Crystal & System & Functional & Shortest adsorbate–surface Cl–Cu distance (Cl of the adsorbate, Cu of the surface) [Å] & Shortest adsorbate–surface Mo–Cu distance (Mo of the adsorbate, Cu of the surface) [Å] & Precursor Mo height above the top non-hydrogen atom of the undisturbed layer [Å] & q_Bader of the adsorbed molecule [e] \\
\hline
Cu(111) (clean surface) & MoCl5 adsorbed on a full inhibitor layer of acetylacetone (enol) (bound by Hacac → C5H7O2* + ½ H2; 2.7 per nm²), less one molecule per cell,, cell footprint 1.48 nm² & r2SCAN+rVV10 & 2.36 & 2.59 & -1.2 & -1.46 \\